Simulation summary

GGA-PBEsol gives Y₃Al (Pm3̄m, cubic) (wavelength: 633, thickness: 10) a metric chroma (C*) of 14, a solar absorptance α_s (flat surface) of 39 %, a visible light transmittance of a film 10 nm thick of 30 %, a photon-energy span of the hyperbolic band of 0.00 eV, a polarization contrast in reflectance at 633 nm of 0 points and an average C_abs/V of a small sphere in water (λ = 400–700 nm) of 21.1 μm² per μm³.
G0W0 with spin-orbit coupling gives GaAsP₂O₈ (P1, triclinic) a calculated bandgap energy of 7.36 eV.
GGA-PBEsol predicts that K₃GaP₂ (Ibam, orthorhombic) (temperature: 300) has a lattice thermal conductivity along the most conductive direction at 300 K from the Boltzmann transport equation with PBEsol of 1.36 W/m·K, a smallest eigenvalue of κ_lat (PBEsol, phonon BTE, T = 300 K) of 0.91 W/m·K, a PBEsol-BTE phonon thermal conductivity anisotropy factor (maximum/minimum) at T = 300 K of 1.50, a PBEsol-BTE mean phonon thermal conductivity at 300 K neglecting phonon-isotope scattering of 1.12 W/m·K, an average phonon linewidth-to-frequency ratio at 300 K from the Boltzmann transport equation with PBEsol of 3.8 % and a phonon mean free path at 50% cumulative lattice thermal conductivity at 300 K (BTE, PBEsol) of 11.6 nm.
GGA-PBE predicts that Heusler Ni₂TiAl has a total magnetic moment per atom of 0.00 Bohr magnetons per atom.
r2SCAN with spin-orbit coupling predicts that PtSbSe (P212121) has an average spin splitting at the Fermi level (r2SCAN) of 24 meV.
r2SCAN+rVV10 with independent particles and HSE06's gap, where absorption reaches 1 per μm gives As₂O₅ (P2₁2₁2₁, orthorhombic) (remark: 0.77 eV above the gap) an optical absorption edge taken at α = 1 μm⁻¹ of 4.71 eV.
r²SCAN gives LiMoCrAl5 (P4/mmm) (no spin) a crystal density of 4.27 g cm⁻³, a cohesive energy E_c of 3.74 eV atom⁻¹ and a DOS at E_F of 0.101 per eV per atom.
r2SCAN, fully quasi-harmonic gives SrHF (P-62m) a r2SCAN full-QHA average linear CTE at 300 K of 20.3 ppm/°C.
r²SCAN gives AuCu3-type ScPd₃ a total magnetic moment per atom of 0.00 Bohr magnetons per atom.
r²SCAN predicts that Pb₃As₂ (R3̄m, rhombohedral) has an atomic volume of 29.5 Å^3/atom.
GGA-PBEsol gives LaIr2In6Ga3 (P6/mmm) an enthalpy of formation of -0.35 eV atom⁻¹.
r²SCAN predicts that Sc₂MgRu (P4/mmm, tetragonal) has a crystal density of 4.42 g cm⁻³, a signed distance to the hull of all other phases (positive above) of -19 meV/atom, a cohesive energy E_c of 4.44 eV atom⁻¹ and a DOS at E_F of 0.41 per eV per atom.